Simulation summary

DFT (LDA) predicts that Fe2 Mn1 Ni3 (P2/m, monoclinic) (remark: doubtful: it includes the strain energy of another functional's geometry) has a formation energy of 0.0 eV per atom.
DFT (PBE) gives Ag2 Ca1 P2 (I4/mmm, tetragonal) a lattice constant a of 4.193 Å and a lattice constant c of 11.03 Å.
HSE06@PBE predicts that a sheet of SnPt2S3Se3 (Cm) (1 layer) (remark: doubtful) has an ionization energy of 6.0 eV.
DFT (PBEsol) predicts that a (100) slab of Pb3 Se1 Sn2 Te4 (I4mm, tetragonal) (thickness t = 6.7 Å) has a mean distance to the nearest neighbour of 2.877 Å, a distance between the film's outermost nuclei of 4.507 Å and a shortest distance between two atoms of 2.557 Å.
LDA (VWN) gives a (001) slab of N1 Ti1 (thickness t = 6.4 Å) a calculated band gap of 0.0 eV. In the lab, bulk N1 Ti1 (rock-salt (B1), Fm-3m) shows a band gap of 0 eV (a metal, no gap).
DFT (PBEsol) gives the neutral Pd_Sn defect in La2 Pd2 Sn1 Zn1 (Pc, monoclinic) (24 atoms per supercell, pure elements as reference) a formation energy of 0.3 eV.
PET-OMat-S (machine-learned potential) predicts that Co1 Ni3 Si4 (Pm, monoclinic) has a volume of 12 Å³ per atom.
DFT (PBEsol) gives a (001) slab of Al2 As3 Ga1 (Immm, orthorhombic) (thickness t = 11.2 Å) a surface energy of 0.8 J/m².
r2SCAN+D3(BJ) gives a 2D slab of S1 Se1 Sn1 (Cm, monoclinic) (1 ML) (remark: doubtful) an ionization energy of 6.5 eV.
DFT (r2SCAN) predicts that the neutral Ga_Mg defect in inverse spinel MgGa₂O₄ (Imma, orthorhombic) (28 atoms per supercell, pure elements as reference) has a formation energy of 4.0 eV.
SevenNet-l3i5+D3(BJ) (machine-learned potential) predicts that Ga3 S2 Se1 (C2/m, monoclinic) (remark: without LO-TO splitting) has a highest zone-center phonon of 321 cm⁻¹.
DFT (PBEsol) predicts that a (001) slab of rock salt InP (thickness t = 11.1 Å) (remark: doubtful: it includes the strain energy of another functional's geometry) has a surface energy of 0.5 J/m². Experiment gives InP (F-43m) a surface energy of 0.86 J/m² (single crystal, (110) face, indentation bend fracture).